DFT results

formula	space group	case	functional	remark	result
a-Ta2O5 (4.7 OH/nm²)	-	C atom (in C8H20N2OTa; bonded to 3 H and C; C-C 1.53 Å; one of 4 alike) of the adsorbed product of the step O-Ta(NtBu)(NEt2)2* + H2O → O-Ta(NtBu)(NEt2)(OH)* + HNEt2 (earlier: Ta(NtBu)(NEt2)3 binds at O-H and loses NEt2 as HNEt2), coverage 0.79 per nm²	HSE06 ΔSCF on r2SCAN+rVV10 geometries	not checked against measurements; one small patch, and a learned potential made the glass; the surface is metastable, as it has a lower form; the product may have lower forms	core-level C 1s binding-energy shift (relative to C bonded to 3 H and C in gaseous Ta(NtBu)(NEt2)3, C-C 1.53 Å) -0.77 eV
H-covered Ru(0001) (θ = 1 ML, fcc sites)	-	C atom (in a molecule with no bond to the surface; bonded to H and 2 C; one of 5 alike) of intact adsorbed benzaldehyde, coverage 0.99 per nm²	PBEsol ΔSCF on r2SCAN+rVV10 geometries	not checked against measurements; a charge-transfer final state, so the main line may lie higher	core-level C 1s binding-energy shift (relative to C bonded to H and 2 C in gaseous benzaldehyde, a mean over 5 such atoms, after adding the adsorbate-free surface's work function) -1.73 eV
bare wurtzite ZnO(10-10) surface	-	C atom (in C2H5; bonded to 3 H and C) of the adsorbed product of the step ZnEt2 → ZnEt* + Et*, coverage 0.75 per nm²	HSE06 ΔSCF on r2SCAN+rVV10 geometries	not checked against measurements; the product may have lower forms	C 1s binding energy shift vs. C bonded to 3 H and C in gas-phase DEZ -1.02 eV
pristine InP(110)	-	C atom (in CH3; bonded to 3 H, and to P of the surface) of reacted InMe3 (split into C2H6In (on In and P) and CH3 (on P)), coverage 0.68 per nm²	HSE06 ΔSCF on r2SCAN+rVV10 geometries	not checked against measurements; other products may be lower	C 1s XPS chemical shift vs. gas-phase In(CH3)3 (C bonded to 3 H and In) 0.18 eV
Si0.5Ge0.5(100) passivated with OH on the Si end and H on the Ge end of every dimer, switching sides from one dimer to the next in the row	-	C atom (in C4H10Al; bonded to 3 H and C; one of 2 alike) of reacted AlEt3 (split into C4H11AlO (with OH from the slab, with no bond to the surface) and C2H5 (on Si)), coverage 0.82 per nm²	HSE06 ΔSCF on r2SCAN+rVV10 geometries	not checked against measurements; one random arrangement of the alloy; other products may be lower	ΔBE(C 1s) vs. C bonded to 3 H and C in AlEt3(g) -0.94 eV
bare monoclinic HfO2(-111)	-	C atom (in C6H18N3Sn; bonded to 3 H and N; C-N 1.45 Å) of the adsorbed product of the step Sn(NMe2)4 → Sn(NMe2)3* + NMe2*, coverage 0.76 per nm²	r2SCAN ΔSCF on r2SCAN+rVV10 geometries	not checked against measurements; the product may have lower forms	XPS chemical shift of C 1s relative to carbon bonded to 3 H and N in gaseous tetrakis(dimethylamino)tin -0.29 eV; C 1s core-level shift in the initial-state approximation, referenced to C bonded to 3 H and N in gaseous tetrakis(dimethylamino)tin 0.68 eV; final-state contribution to the C 1s core-level shift vs. C bonded to 3 H and N in gas-phase Sn(NMe2)4 -0.97 eV
SiO2 on 4H-SiC(0001) and (000-1)	-	C atom (bonded to 1 H at 1.08 Å and 3 Si at 1.85 to 1.86 Å; bonded to the added H; 3.9 Å into the 4H-SiC from the interface at the Si face (0001) of 4H-SiC) at a Si vacancy with added 3 H (charge -1; 3.4 Å into the 4H-SiC from the interface at the Si face (0001) of 4H-SiC) in a stack	PBEsol ΔSCF on HSE06 geometries	atoms' shifts narrowly missed their lab check; one small model of the interface	C 1s BE shift (reference: mean peak position inside defect-free 4H-SiC) -0.52 eV; C 1s binding energy shift due to initial-state effects, relative to the line averaged over the 4H-SiC interior before the defect is introduced -0.81 eV; C 1s final-state shift with respect to the mean line in the interior of pristine 4H-SiC 0.29 eV
clean Cu(111) surface	-	C atom (bonded to O and Co; one of 2 alike) of intact adsorbed dicobalt hexacarbonyl tert-butylacetylene, coverage 0.67 per nm²	r2SCAN ΔSCF on r2SCAN+rVV10 geometries	not checked against measurements; partly dissociated, with a bond stretched by over 18%	core-level C 1s binding-energy shift (relative to C bonded to O and Co in gaseous CCTBA, a mean over 6 such atoms, after adding the adsorbate-free surface's work function) -2.24 eV; initial-state part of the C 1s shift (relative to C bonded to O and Co in gaseous CCTBA, a mean over 6 such atoms, after adding the adsorbate-free surface's work function) -0.04 eV; final-state (screening) part of the C 1s shift (relative to C bonded to O and Co in gaseous CCTBA, a mean over 6 such atoms, after adding the adsorbate-free surface's work function) -2.20 eV
pristine TiN(100)	-	C atom (in C12H29N3Ta; bonded to N and 3 C) of the adsorbed product of the step Ta(NtBu)(NEt2)3 → Ta(NtBu)(NEt2)2* + NEt2*, coverage 0.86 per nm²	RPBE ΔSCF on r2SCAN+rVV10 geometries	not checked against measurements; the product may have lower forms; the hole is probably overscreened in this small cell	core-level C 1s binding-energy shift (relative to C bonded to N and 3 C in gaseous Ta(NtBu)(NEt2)3, after adding the adsorbate-free surface's work function) -1.07 eV
4H-silicon carbide	-	Ir in an interstitial position, 4H polytype, charge -1, atom: C with 3 Si at 1.76 to 1.88 Å and 1 Ir at 2.08 Å, 2.1 Å from the defect	HSE06 ΔSCF on r2SCAN geometries	such values missed their lab check	C 1s BE shift referenced to the same crystallographic site in the pristine host -1.27 eV; C 1s BE shift referenced to the mean over C sites in the pristine host -1.29 eV
(101) surface of α-cristobalite SiO2 with a single-silanol density of 4.9 nm⁻²	-	C atom (in C4H11O2Si; bonded to 3 H and O) of the adsorbed product of the step O-Si(nPr)(OMe)2* + H2O → O-Si(nPr)(OH)(OMe)* + MeOH (earlier: Si(nPr)(OMe)3 binds at O-H and loses OMe as MeOH), coverage 0.61 per nm²	HSE06 ΔSCF on r2SCAN+rVV10 geometries	not checked against measurements; the product may have lower forms	core-level C 1s binding-energy shift (relative to C bonded to 3 H and O in gaseous Si(nPr)(OMe)3, a mean over 3 such atoms) -0.08 eV
distorted, bare (100) slab of cubic TaN	-	C atom (bonded to 3 H and In, and to Ta of the surface; one of 2 alike) of intact adsorbed InMe3, coverage 0.65 per nm²	PBEsol ΔSCF on r2SCAN+rVV10 geometries	not checked against measurements; the thin slab distorts; the surface is metastable, as it has a lower form; the slab is probably too thin, so it may be 0.4 eV off; at best metastable, as a reacted form is lower	EB(C 1s) + Φ(adsorbate-free surface) − EB(C 1s, C bonded to 3 H and In in gas-phase InMe3) -1.38 eV
hydroxyl-terminated beta-Ga2O3 (010) surface carrying 5.8 OH/nm² at terminal sites and 5.8 OH/nm² at bridging sites	-	C atom (in CH3O3S; bonded to 3 H and S) of the adsorbed product of the step OH* + MeSO3H → O3SMe* + H2O, coverage 0.73 per nm²	PBEsol ΔSCF on r2SCAN+rVV10 geometries	not checked against measurements; the product may have lower forms	C 1s binding energy shift with respect to C bound to 3 H and one S in gaseous methanesulfonic acid -1.50 eV
bare Mo(110)	-	C atom (bonded to 2 H, N and C; one of 2 alike) of intact adsorbed SiH3(NEt2), coverage 0.89 per nm²	PBEsol ΔSCF on r2SCAN+rVV10 geometries	not checked against measurements; at best metastable, as a reacted form is lower	core-level C 1s binding-energy shift (relative to C bonded to 2 H, N and C in gaseous SiH3(NEt2), after adding the adsorbate-free surface's work function) -1.20 eV
hydroxylated α-Al2O3(0001) (15.3 bridging OH/nm²)	-	C atom (in a molecule with no bond to the surface; bonded to 3 H and C; one of 4 alike) of intact adsorbed Si(OEt)4, coverage 0.73 per nm²	HSE06 ΔSCF on r2SCAN+rVV10 geometries	not checked against measurements	C 1s binding energy shift vs. C bonded to 3 H and C in gas-phase TEOS -0.81 eV
pristine GaAs(110)	-	C atom (bonded to H, 2 C and Pt) of intact adsorbed Pt(MeCp)Me3, coverage 0.74 per nm²	r2SCAN ΔSCF on r2SCAN+rVV10 geometries	not checked against measurements; partly dissociated, with a bond stretched by over 18%	core-level C 1s binding-energy shift (relative to C bonded to H, 2 C and Pt in gaseous Pt(MeCp)Me3, 1.42, 1.43 and 2.33 Å from its heavy neighbours) -1.10 eV; initial-state part of the C 1s shift (relative to C bonded to H, 2 C and Pt in gaseous Pt(MeCp)Me3, 1.42, 1.43 and 2.33 Å from its heavy neighbours) 0.38 eV; final-state (screening) part of the C 1s shift (relative to C bonded to H, 2 C and Pt in gaseous Pt(MeCp)Me3, 1.42, 1.43 and 2.33 Å from its heavy neighbours) -1.48 eV
clean monoclinic ZrO2(-111) surface	-	C atom (bonded to O, and to Zr of the surface) of intact adsorbed CO, coverage 0.75 per nm²	PBEsol ΔSCF on r2SCAN+rVV10 geometries	not checked against measurements; less sure, as electrons probably drifted into a level that the hole pulls down	chemical shift ΔEb of the carbon 1s binding energy relative to carbon bonded to oxygen in CO vapour -2.83 eV
bare NiSi(010), in the setting Pnma, whose b is the shortest axis	-	C atom (bonded to N and 3 C) of intact adsorbed tBuNH2, coverage 0.89 per nm²	r2SCAN ΔSCF on r2SCAN+rVV10 geometries	not checked against measurements; the thin slab distorts; the surface is metastable, as it has a lower form; the hole is probably overscreened in this small cell	core-level C 1s binding-energy shift (relative to C bonded to N and 3 C in gaseous tBuNH2, after adding the adsorbate-free surface's work function) 0.27 eV; final-state (screening) part of the C 1s shift (relative to C bonded to N and 3 C in gaseous tBuNH2, after adding the adsorbate-free surface's work function) -1.95 eV
hydroxylated bixbyite In2O3(111) substrate with 3.4 × 10¹⁴ bridging OH groups/cm²	-	C atom (in C2H3O2; bonded to 3 H and C) of the adsorbed product of the step OH* + AcOH → OAc* + H2O, coverage 0.56 per nm²	PBEsol ΔSCF on r2SCAN+rVV10 geometries	not checked against measurements; the product may have lower forms	ΔEB(C 1s) relative to C coordinated by 3 H and one C in AcOH gas -1.74 eV
bare C54-TiSi2(001)	-	C atom (bonded to O and Co, and to 2 Si and Ti of the surface; one of 4 alike) of intact adsorbed dicobalt hexacarbonyl tert-butylacetylene, coverage 0.64 per nm²	PBEsol ΔSCF on r2SCAN+rVV10 geometries	not checked against measurements; the thin slab distorts; the surface is metastable, as it has a lower form; partly dissociated, with a bond stretched by over 18%	core-level C 1s binding-energy shift (relative to C bonded to O and Co in gaseous CCTBA, a mean over 6 such atoms, after adding the adsorbate-free surface's work function) -4.64 eV
bare (0001) face of beta-Si3N4	-	C atom (in C2H5Ga; bonded to 2 H, C and Ga) of reacted GaEt3 (split into C2H5Ga (on N) and 2 × C2H5 (on Si)), coverage 0.67 per nm²	PBEsol ΔSCF on r2SCAN+rVV10 geometries	not checked against measurements; the surface is metastable, as it has a lower form; other products may be lower	C 1s binding energy shift referenced to C bonded to 2 H, C and Ga in gaseous triethylgallium 0.07 eV
HZO	Pc	Ga-on-Hf substitution next to a C-on-O substitution, polar orthorhombic phase, Hf and Zr in alternate (001) planes, charge +1, on the O site with 2 Hf at 2.12 to 2.24 Å and 2 Zr at 2.15 to 2.26 Å, atom: C with 2 O at 1.46 to 1.50 Å, 1 Ga at 1.93 Å and 2 Zr at 2.36 to 2.79 Å, part of the defect	HSE06 ΔSCF on r2SCAN geometries	such values missed their lab check	C 1s core-level binding energy shift relative to substitutional C on the O site in charge state -2 5.78 eV
pristine GaN(10-10)	-	C atom (bonded to H and 2 C, and to Ga of the surface) of intact adsorbed hexafluoroacetylacetone (enol), coverage 1.01 per nm²	HSE06 ΔSCF on r2SCAN+rVV10 geometries	not checked against measurements; at best metastable, as a reacted form is lower	C 1s binding energy shift vs. C bound to H and 2 C in gaseous hexafluoroacetylacetone -2.16 eV
clean Ir(111) surface	-	C atom (bonded to 3 H and Si; one of 2 alike) of intact adsorbed SiMe2Cl2, coverage 0.98 per nm²	PBEsol ΔSCF on r2SCAN+rVV10 geometries	not checked against measurements; at best metastable, as a reacted form is lower	core-level C 1s binding-energy shift (relative to C bonded to 3 H and Si in gaseous SiMe2Cl2, after adding the adsorbate-free surface's work function) -1.05 eV
H-terminated Si(100)-(2×1) (one H per dimer atom)	-	C atom (in C6H14O3V; bonded to 3 H and C; one of 4 alike) of the adsorbed product of the step Si-H* + VO(OiPr)3 → Si-VO(OiPr)2* + iPrOH, coverage 0.85 per nm²	PBEsol ΔSCF on r2SCAN+rVV10 geometries	not checked against measurements; the product may have lower forms	core-level C 1s binding-energy shift (relative to C bonded to 3 H and C in gaseous VO(OiPr)3) -0.57 eV
gaseous isocyanic acid (HNCO)	-	C atom (bonded to O and N), isolated molecule	all-electron r2SCAN ΔSCF on r2SCAN+rVV10 geometries	-	shift in C 1s core ionisation energy relative to carbon attached to 4 H in CH4 gas 4.98 eV
bare Ta(110)	-	C atom (bonded to 3 H and N; one of 2 alike) of intact adsorbed SiMe3(NMe2), coverage 0.81 per nm²	PBEsol ΔSCF on r2SCAN+rVV10 geometries	not checked against measurements	core-level C 1s binding-energy shift (relative to C bonded to 3 H and N in gaseous SiMe3(NMe2), after adding the adsorbate-free surface's work function) -0.50 eV
F-covered anatase TiO2(101) surface with 5.2 nm⁻² terminal and 5.2 nm⁻² bridging F	-	C atom (bonded to 2 H, O and C) of intact adsorbed EtOH, coverage 0.86 per nm²	HSE06 ΔSCF on r2SCAN+rVV10 geometries	not checked against measurements	C 1s binding energy shift relative to the C bonded to 2 H, O and C in ethanol vapor 0.62 eV
clean W(110) surface	-	C atom (in C10H9ClHf; bonded to 2 C and Hf, and to 2 W of the surface) of reacted HfCp2Cl2 (split into C10H9ClHf (on W), H (on W) and Cl (on W)), coverage 0.88 per nm²	r2SCAN ΔSCF on r2SCAN+rVV10 geometries	not checked against measurements; other products may be lower	core-level C 1s binding-energy shift (relative to C bonded to H, 2 C and Hf in gaseous HfCp2Cl2, after adding the adsorbate-free surface's work function) -1.39 eV
clean Ti(0001) surface	-	C atom (in CO; bonded to O, and to 3 Ti of the surface) of reacted Mo(CO)6 (split into C4MoO4 (on Ti), C (on Ti), O (on Ti) and CO (on Ti)), coverage 0.84 per nm²	RPBE ΔSCF on r2SCAN+rVV10 geometries	not checked against measurements; other products may be lower	C 1s core-level shift (work function of the adsorbate-free surface added) with respect to C bound to O and Mo in gaseous molybdenum hexacarbonyl -5.04 eV
2H-molybdenum disulphide	P6_3/mmc	Cl-on-S substitution next to a C-on-S substitution, 2H polytype, at the measured lattice, charge -1, atom: C with 3 Mo at 1.99 to 2.00 Å, part of the defect	r2SCAN ΔSCF	such values missed their lab check	C 1s core-level binding energy shift relative to substitutional C on the S site in charge state -2 0.59 eV; initial-state contribution to the C 1s core-level shift relative to substitutional C on the S site in charge state -2 0.51 eV; core-hole screening contribution to the C 1s binding-energy shift with respect to substitutional C_S with charge -2 0.08 eV
bare MgO(100)	-	C atom (bonded to 3 H and N; one of 2 alike) of intact adsorbed SiH3(NMe2), coverage 0.71 per nm²	r2SCAN ΔSCF on r2SCAN+rVV10 geometries	not checked against measurements	core-level C 1s binding-energy shift (relative to C bonded to 3 H and N in gaseous SiH3(NMe2)) -1.53 eV; initial-state part of the C 1s shift (relative to C bonded to 3 H and N in gaseous SiH3(NMe2)) -0.47 eV; final-state (screening) part of the C 1s shift (relative to C bonded to 3 H and N in gaseous SiH3(NMe2)) -1.06 eV